We ran PBEsol on SrCaTiMnO6 [Pmmm] and found that its magnetic moment is 0.30 Bohr magnetons per atom.

We ran revPBE on the (0001) face of CoCu2 [P-3m1] (t_film = 12.7 Å) and found that its magnetic moment is 0.53 Bohr magnetons per atom.

We ran PBEsol on the (110) surface of FePtNi2 [Pmmm] (6.3 Å film) and found that its magnetic moment is 1.20 Bohr magnetons per atom.

When NbTaV2O8 [Pm] is calculated with r2SCAN, the magnetic moment is 0.33 Bohr magnetons per atom.

When a sheet of 1T-VTe2 [P-3m1] (2 layers) is calculated with PBE+D3(BJ), the magnetic moment is 0.22 Bohr magnetons per atom.

When the (100) face of CoPd [Pmmn] (t_film = 4.0 Å) is calculated with optB88-vdW, the magnetic moment is 1.15 Bohr magnetons per atom.

We ran PBE on CoNiCu [I4mm] and found that its magnetic moment is 0.74 Bohr magnetons per atom.

We ran PBEsol on a (101) film of LaFe2P2 (about 7 Å thick (on the ordered crystal's own axes), with Bi for the outermost P) and found that its magnetic moment is 0.70 Bohr magnetons per atom.

When the (0001) surface of EuMg2Bi2 [P-3m1] (7.6 Å film) is calculated with PBEsol, the magnetic moment is 1.39 Bohr magnetons per atom.

We ran PBE on the (100) face of FeCoPt [Imm2] (t_film = 6.6 Å) and found that its magnetic moment is 1.71 Bohr magnetons per atom.

We ran PBEsol on the (110) face of Fe3MnPtNi [P4mm] (t_film = 7.2 Å) (remark: doubtful) and found that its magnetic moment is 1.47 Bohr magnetons per atom.

When the (11-20) face of PdFe [R-3m] (t_film = 9.5 Å) is calculated with PBEsol, the magnetic moment is 1.65 Bohr magnetons per atom.